formula; symmetry; case; method; result; experiment
MoSiC₂(101̄0) surface; #186; 10.7 Å thick layer; GGA-PBEsol; "nearest-neighbor distance averaged over all atoms 1.895 Å; height difference between the highest and lowest nuclei in the film 9.653 Å; shortest interatomic distance 1.802 Å"; -
cassiterite (tin(IV) oxide); -; (1 0 0) slab, 7.2 Å thick layer; GGA-PBEsol; theoretical band gap Eg 1.64 eV; bulk SnO2 (P42/mnm): band gap 3.5 eV (approximate)
SnCa₂P₂Cl₂; #6; -; PET-OMat-S (machine-learned potential); "polycrystalline shear modulus in the Voigt-Reuss-Hill approximation 12.98 GPa; VRH Young's modulus 34.25 GPa"; -
NbSi₂C₃; #156; -; RPBE; theoretical band gap Eg 0.00 eV; -